Ba2SrIn2As4 in C2/m, +0.8% biaxial strain in the (001) plane
functional: GGA-PBEsol
strain energy Es: 0.811 meV atom⁻¹
average in-plane stress (tensile positive): 0.580 GPa

L11 PtCu in R-3m, +1.6% biaxial strain in the (10-10) plane, other dimensions held
functional: PET-OMAD-S (machine-learned potential)
strain energy Es: 9.434 meV atom⁻¹
average in-plane stress (tensile positive): 6.713 GPa

CdMgO6Sn4 in Pm, -2% (001) biaxial strain
functional: r²SCAN+D3(BJ)
strain energy Es: 2.517 meV atom⁻¹
average in-plane stress (tensile positive): -1.002 GPa

HgZn4S2Te3 in Cm, -2.25% biaxial strain in the (001) plane, other dimensions held
functional: Stillinger-Weber (force field)
strain energy Es: 15.42 meV atom⁻¹
average in-plane stress (tensile positive): -4.595 GPa

ordered Mg0.5Zn0.5O in I-42d, +1.5% (001) biaxial strain
functional: MACE-MPA-0 (machine-learned potential)
strain energy Es: 1.853 meV atom⁻¹
average in-plane stress (tensile positive): 1.587 GPa

As3H4MnNS6 in R3, +1.5% (0001) biaxial strain
functional: PET-OMat-S (machine-learned potential)
strain energy Es: 1.452 meV atom⁻¹
average in-plane stress (tensile positive): 0.779 GPa

Ge3PbSSe3 in Cm, uniaxial strain ε = -2.25% along [010]
functional: r²SCAN
strain energy Es: 1.953 meV atom⁻¹
uniaxial stress (tension positive): -1.075 GPa

CuHg2InS4 in Cm, -2.4% biaxial strain in the (100) plane
functional: PET-OMat-S+D3(BJ) (machine-learned potential)
strain energy Es: 8.094 meV atom⁻¹
average in-plane stress (tensile positive): -2.334 GPa

Cd2CsNaSb2 in P-3m1, uniaxial strain ε = +1.5% along [1-100]
functional: PET-MAD-S 1.6 (machine-learned potential)
strain energy Es: 1.135 meV atom⁻¹
uniaxial stress (tension positive): 0.687 GPa

beta-MoSi2, uniaxial strain ε = -3% along [0001]
functional: SOGGA11
strain energy Es: 12.69 meV atom⁻¹
uniaxial stress (tension positive): -10.15 GPa

8H-SZn in P63mc, -1.2% (11-20) biaxial strain
functional: Stillinger-Weber (force field)
strain energy Es: 1.828 meV atom⁻¹
average in-plane stress (tensile positive): -1.298 GPa

AgGaTe2 in I-42d, +0.5% uniaxial strain along [110]
functional: GGA-PBEsol
strain energy Es: 0.108 meV atom⁻¹
uniaxial stress (tension positive): 0.253 GPa